Computed values

formula  space group  case  functional  ionization potential [eV]
BiSbTe3  P2/m  isolated sheet, thickness 1 layer  PBEsol+D3  5.15